First-principles data

Crystal & Symmetry & System & Method & Remark & Result \\
\hline
θ-tantalum mononitride & - & r2SCAN-relaxed structure & PBEsol & its Fermi surface is small, so slight doping could change this greatly & ballistic conductance per area (across the (0001) plane) 0.0314 ×10¹⁵ S/m²; ballistic conductance per area (across the (10-10) plane) 0.0452 ×10¹⁵ S/m²; ballistic conductance per area (across the (11-20) plane) 0.0453 ×10¹⁵ S/m²; ballistic conductance per area (across the (10-11) plane) 0.0403 ×10¹⁵ S/m² \\
HfNi$_4$As$_2$ & P4$_2$/mnm & r2SCAN-relaxed structure & LAK & - & ballistic conductance per area (across the (001) plane) 0.729 ×10¹⁵ S/m²; ballistic conductance per area (across the (100) plane) 0.554 ×10¹⁵ S/m²; ballistic conductance per area (across the (110) plane) 0.562 ×10¹⁵ S/m²; ballistic conductance per area (across the (101) plane) 0.693 ×10¹⁵ S/m²; ballistic conductance per area (across the (111) plane) 0.664 ×10¹⁵ S/m² \\
CaAuIn & Pnma & r²SCAN meta-GGA geometry, axes labelled c, a, b from longest to shortest & r2SCAN & - & ballistic conductance per area (across the (001) plane) 0.355 ×10¹⁵ S/m²; ballistic conductance per area (across the (100) plane) 0.269 ×10¹⁵ S/m²; ballistic conductance per area (across the (010) plane) 0.393 ×10¹⁵ S/m²; ballistic conductance per area (across the (110) plane) 0.367 ×10¹⁵ S/m²; ballistic conductance per area (across the (101) plane) 0.327 ×10¹⁵ S/m²; ballistic conductance per area (across the (011) plane) 0.394 ×10¹⁵ S/m² \\
Hf$_2$Ni$_3$Si$_4$ & Cmce & at the r2SCAN equilibrium geometry, lattice constants ordered a < c < b & LAK & - & ballistic conductance per area (across the (001) plane) 0.379 ×10¹⁵ S/m²; ballistic conductance per area (across the (100) plane) 0.449 ×10¹⁵ S/m²; ballistic conductance per area (across the (010) plane) 0.232 ×10¹⁵ S/m²; ballistic conductance per area (across the (110) plane) 0.436 ×10¹⁵ S/m²; ballistic conductance per area (across the (101) plane) 0.424 ×10¹⁵ S/m²; ballistic conductance per area (across the (011) plane) 0.359 ×10¹⁵ S/m² \\
Ca$_3$Pd & Pnma & r2SCAN-relaxed structure, c < a < b & PBEsol & - & ballistic conductance per area (across the (111) plane) 0.258 ×10¹⁵ S/m² \\
CaPd$_5$ & P6/mmm & r2SCAN-relaxed structure & LAK & - & ballistic conductance per area (across the (0001) plane) 0.876 ×10¹⁵ S/m²; ballistic conductance per area (across the (10-10) plane) 0.592 ×10¹⁵ S/m²; ballistic conductance per area (across the (11-20) plane) 0.605 ×10¹⁵ S/m²; ballistic conductance per area (across the (10-11) plane) 0.842 ×10¹⁵ S/m² \\
CeCo4B4-type YRh$_4$B$_4$ & - & r2SCAN-relaxed structure & LAK & - & ballistic conductance per area (across the (001) plane) 0.453 ×10¹⁵ S/m²; ballistic conductance per area (across the (100) plane) 0.564 ×10¹⁵ S/m²; ballistic conductance per area (across the (110) plane) 0.539 ×10¹⁵ S/m²; ballistic conductance per area (across the (101) plane) 0.570 ×10¹⁵ S/m²; ballistic conductance per area (across the (111) plane) 0.559 ×10¹⁵ S/m² \\
MgPd$_5$P & P4/mmm & - & RPBE & not checked against measurements & ballistic conductance per area (across the (001) plane) 0.436 ×10¹⁵ S/m²; ballistic conductance per area (across the (100) plane) 0.328 ×10¹⁵ S/m²; ballistic conductance per area (across the (110) plane) 0.353 ×10¹⁵ S/m²; ballistic conductance per area (across the (101) plane) 0.394 ×10¹⁵ S/m²; ballistic conductance per area (across the (111) plane) 0.392 ×10¹⁵ S/m²; ballistic conductance per area (mean over all planes) 0.398 ×10¹⁵ S/m² \\
YIrSi & Pnma & r²SCAN meta-GGA geometry, axes labelled c, a, b from longest to shortest & LAK & - & ballistic conductance per area (across the (001) plane) 0.228 ×10¹⁵ S/m²; ballistic conductance per area (across the (100) plane) 0.207 ×10¹⁵ S/m²; ballistic conductance per area (across the (010) plane) 0.291 ×10¹⁵ S/m²; ballistic conductance per area (across the (110) plane) 0.276 ×10¹⁵ S/m²; ballistic conductance per area (across the (101) plane) 0.220 ×10¹⁵ S/m²; ballistic conductance per area (across the (011) plane) 0.298 ×10¹⁵ S/m² \\
BaAg & Pnma & r²SCAN geometry, b < c < a setting & HSE06 & - & ballistic conductance per area (across the (001) plane) 0.248 ×10¹⁵ S/m²; ballistic conductance per area (across the (100) plane) 0.248 ×10¹⁵ S/m²; ballistic conductance per area (across the (010) plane) 0.284 ×10¹⁵ S/m²; ballistic conductance per area (across the (110) plane) 0.291 ×10¹⁵ S/m²; ballistic conductance per area (across the (101) plane) 0.255 ×10¹⁵ S/m²; ballistic conductance per area (across the (011) plane) 0.280 ×10¹⁵ S/m² \\
ZrCu2P2 & P-3m1 & r2SCAN structure & r²SCAN+SOC & - & ballistic conductance per area (across the (0001) plane) 0.214 ×10¹⁵ S/m²; ballistic conductance per area (across the (10-10) plane) 0.157 ×10¹⁵ S/m²; ballistic conductance per area (across the (11-20) plane) 0.154 ×10¹⁵ S/m²; ballistic conductance per area (across the (10-11) plane) 0.170 ×10¹⁵ S/m² \\
L12 Al3Lu & Pm-3m & - & LAK & not checked against measurements & ballistic conductance per area (across the (001) plane) 0.573 ×10¹⁵ S/m²; ballistic conductance per area (across the (110) plane) 0.566 ×10¹⁵ S/m²; ballistic conductance per area (across the (111) plane) 0.541 ×10¹⁵ S/m²; ballistic conductance per area (mean over all planes) 0.563 ×10¹⁵ S/m² \\
LiMg$_2$Tl & Fm-3m & r2SCAN-relaxed structure & PBEsol & the lattice has imaginary phonons at 295 K in one or more functionals & ballistic conductance per area (across the (001) plane) 0.391 ×10¹⁵ S/m²; ballistic conductance per area (across the (110) plane) 0.389 ×10¹⁵ S/m²; ballistic conductance per area (across the (111) plane) 0.385 ×10¹⁵ S/m² \\
CaAu$_2$ & Imma & r2SCAN-relaxed structure, a < b < c & r2SCAN & - & ballistic conductance per area (across the (001) plane) 0.484 ×10¹⁵ S/m²; ballistic conductance per area (across the (100) plane) 0.522 ×10¹⁵ S/m²; ballistic conductance per area (across the (010) plane) 0.370 ×10¹⁵ S/m²; ballistic conductance per area (across the (110) plane) 0.515 ×10¹⁵ S/m²; ballistic conductance per area (across the (101) plane) 0.519 ×10¹⁵ S/m²; ballistic conductance per area (across the (011) plane) 0.431 ×10¹⁵ S/m² \\
BaCuSb & P6$_3$/mmc & r2SCAN-relaxed structure & PBEsol & without dispersion, so weakly bound layers or chains may lie too far apart; it has a gap, or nearly one, in some functional, so may be no metal & ballistic conductance per area (across the (0001) plane) 0.0328 ×10¹⁵ S/m²; ballistic conductance per area (across the (10-10) plane) 0.0569 ×10¹⁵ S/m²; ballistic conductance per area (across the (11-20) plane) 0.0572 ×10¹⁵ S/m²; ballistic conductance per area (across the (10-11) plane) 0.0545 ×10¹⁵ S/m² \\
gallium (Ga) & Cmcm & at the r2SCAN equilibrium geometry, lattice constants ordered a < c < b & PBEsol & the lattice has imaginary phonons at 295 K in one or more functionals & ballistic conductance per area (across the (111) plane) 1.13 ×10¹⁵ S/m² \\